First-principles data

Formula	System	Method	Remark	Result
chlorine-passivated α-Al2O3(0001), 5.1 terminal Cl + 5.1 bridging OH per nm²	surface O atom (bonded to 3 Al, and to Zr of the adsorbate; 2.4 Å below the adsorbate-free surface's top heavy atom) beside the adsorbed product of the step O-H* + Zr(NMe2)4 → O-Zr(NMe2)3* + HNMe2, coverage = 0.73/nm2	r²SCAN ΔSCF on r²SCAN+rVV10 geometries	its lab check passed, but had no case like this; the product may have lower forms	core-level O 1s binding energy (from the vacuum level of the adsorbate-free surface, calibrated to one measured line) 538.18 eV; core-level O 1s binding-energy shift (relative to the substrate's own line) 0.06 eV; initial-state part of the O 1s shift (relative to the substrate's own line) 0.54 eV; final-state (screening) part of the O 1s shift (relative to the substrate's own line) -0.48 eV
a-HfO2 (6.7 OH/nm²)	O atom (in C9H21O3Ti; bonded to C and Ti, and to Hf of the surface) of the adsorbed product of the step O-H* + Ti(OiPr)4 → O-Ti(OiPr)3* + iPrOH, coverage = 0.84/nm2	HSE06 ΔSCF on r²SCAN+rVV10 geometries	its lab check passed, but had no case like this; one small patch, and a learned potential made the glass; the product may have lower forms	core-level O 1s binding energy (from the vacuum level of the adsorbate-free surface, calibrated to one measured line) 535.55 eV; core-level O 1s binding-energy shift (relative to the substrate's own line) 1.20 eV
OH-terminated α-cristobalite SiO2(101) bearing 4.9 single Si–OH groups per square nanometer	surface O atom (bonded to Si, and to Ru of the adsorbate; accepting an H bond from O; 0.5 Å below the adsorbate-free surface's top heavy atom) beside the adsorbed product of the step O-Ru(C5H5)* + O3 → O-Ru(C5H5O3)* (earlier: RuCp2 binds at O-H and loses Cp as CpH), coverage = 0.61/nm2	r²SCAN ΔSCF on r²SCAN+rVV10 geometries	its lab check passed, but had no case like this; the product may have lower forms	core-level O 1s binding energy (from the vacuum level of the adsorbate-free surface, calibrated to one measured line) 536.16 eV; core-level O 1s binding-energy shift (relative to the substrate's own line) -1.82 eV; initial-state part of the O 1s shift (relative to the substrate's own line) -0.84 eV; final-state (screening) part of the O 1s shift (relative to the substrate's own line) -0.98 eV